First-principles data

- LiTa6C6F2 [P-4m2]: r²SCAN density 11.74 g/cm³, energy above competing phases 47 meV/atom, cohesive energy 7.65 eV/atom, states at Fermi level 0.20 per eV per atom
- B16MoOs2Re2Ti11 [Pmm2]: r²SCAN density 7.96 g/cm³, energy above competing phases 18 meV/atom, cohesive energy 6.82 eV/atom, states at Fermi level 0.16 per eV per atom
- AlNiY [P-62m]: r²SCAN density 5.35 g/cm³, energy above competing phases 8 meV/atom, cohesive energy 4.71 eV/atom, states at Fermi level 0.78 per eV per atom
- B2C2Mg [Cmce]: r²SCAN density 2.44 g/cm³, energy above competing phases -117 meV/atom, cohesive energy 6.09 eV/atom